CaMgLaPt₂ (#22) was studied in DFT (PBEsol), where its V/N equals 22.7 A^3/atom.
Within r2SCAN meta-GGA, an In substitutional on Ge in La₂NiGeO₆ (#12) (substitution level 1/4) (remark: not the ground state) is found to have an a-axis lattice constant of 9.620 angstrom, a lattice constant b of 5.486 angstrom, a unit-cell edge length c of 5.581 angstrom, an average of the 6 shortest interatomic distances from the doping site of 2.095 angstrom and an atomic volume change ΔΩ/Ω0 of 2.247 %.
The neutral Fe vacancy in double perovskite Ca₂FeSbO₆ (supercell size: 40 atoms, reference: pure elements) was studied in BLYP (remark: not the ground state; doubtful: it includes the strain energy of another functional's geometry), where its ΔEf equals 4.40 eV.
Ga substituting for As in PtPd5As (P4/mmm) (1 in 4) was studied in HSE06 hybrid DFT, where its average DOS within approximately ±0.4 eV of the Fermi level equals 0.423 states/eV per atom.
K₂HfH₆ (#189) was studied in HSE06 hybrid DFT, where its theoretical smallest valence-to-conduction band gap at the same k-point equals 5.221 eV.
A Co substitutional on Ga in rock-salt gallium(II) telluride (#225) (substitution level 1/16) was studied in r2SCAN meta-GGA, where its substitutional energy equals 0.84 eV.
Within HISS+SOC, the (110) surface of MgTaPt2 (P4/mmm) (8.1 Å film) (remark: doubtful: it includes the strain energy of another functional's geometry) is found to have a surface energy of 2.21 J m⁻².
a NiTi(0 0 1) slab (#11) (thickness t = 18.6 Å) was studied in DFT (PBEsol), where its surface energy equals 1.95 J m⁻².